Computed values

Compound & Space group & observed & Method & Result \\
\hline
trigonal GeSb$_{4}$Se$_{4}$ & P$\bar{3}$m1 & - & r2SCAN+rVV10 & net moment 0.00 μB/atom \\
monoclinic Pd$_{5}$Te$_{4}$ & P2 & - & r2SCAN+rVV10 & density 8.86 g/cm³; energy above competing phases 37 meV/atom; cohesive energy 3.93 eV/atom; states at Fermi level 0.35 per eV per atom \\
tetragonal GeTeS & P$\bar{4}$ & GeTeS (β): density = 4.7 g/cm³ (phase obtained by shock compression) & r2SCAN+rVV10 & density 4.51 g/cm³; energy above competing phases 32 meV/atom; cohesive energy 3.40 eV/atom \\
orthorhombic AuScGeO$_{5}$ & P2$_{1}$2$_{1}$2$_{1}$ & - & r2SCAN+rVV10 & net moment 0.00 μB/atom \\
orthorhombic TiCuP & Pnma & - & a learned potential, on a structure that the potential relaxed and DFT didn't & volume by a learned potential, on a structure that it relaxed and DFT didn't 13.09 Å³ per atom; formation energy by a learned potential, on a structure that it relaxed and DFT didn't -0.737 eV per atom; energy above rivals by a learned potential, on a structure that it relaxed and DFT didn't 73 meV per atom \\
orthorhombic KSrFe$_{3}$O$_{6}$ & C222$_{1}$ & - & r2SCAN meta-GGA & largest atomic moment 3.47 μB; magnetisation 0.00 T; lead of parallel spins over the best other order -393.9 meV per magnetic atom \\
K2Co(SeO3)2 & C2/m & - & r2SCAN+U & energy of formation -1.34 eV/atom \\
orthorhombic Sr$_{3}$Y$_{2}$Si$_{3}$ & Pbam & - & r2SCAN meta-GGA & volume 30.6 Å³/atom \\